Simulation summary

AuPTe (P2₁2₁2₁) | r²SCAN+D4 | net moment: 0.00 μB per atom
SrScCl₅ (C2/c) | r²SCAN | net moment: 0.00 μB per atom
Li₆NI₂Cl (I4/m) | r²SCAN | net moment: 0.00 μB per atom
NbI₄ (Cc) | r²SCAN+rVV10 | net moment: 0.00 μB per atom
LaH₂ (Pnma) | PBE | net moment: 0.00 μB per atom
LuIrGe (Pnma) | PBE | net moment: 0.00 μB per atom
Y₂NI₂F (Pccm) | r²SCAN+D4 | net moment: 0.00 μB per atom
GdCr₂Ge₂ (I4/mmm) | r²SCAN | net moment: 1.42 μB per atom
hexagonal LiBH₄ (P6₃mc) | PBE | net moment: 0.00 μB per atom
Li₂EuBe₂Si₂ (R3̄m) | r²SCAN+rVV10 (remark: the magnetic order is undecided) | net moment: 0.00 μB per atom
cubic SrSnO3 (Pm-3m) | r²SCAN | net moment: 0.00 μB per atom
Cs2V4O11 (Pmm2) | r²SCAN+rVV10 | net moment: 0.00 μB per atom
SmAu₂Ge₂ (I4/mmm) | PBEsol (remark: 4f moments left out) | net moment: 0.00 μB per atom
Ti₂NbAl (I4/mmm) | r²SCAN | net moment: 0.00 μB per atom
KEuGeS4 (P21) | r²SCAN+rVV10 (remark: the magnetic order is undecided) | net moment: 0.86 μB per atom
ScMnCo₂ (P4/mmm) | r²SCAN | net moment: 1.12 μB per atom